{"compound": "intermetallic CoRhAl6", "space_group": "P31m, #157", "method": "r²SCAN", "cell volume per atom [Å³/atom]": 14.5}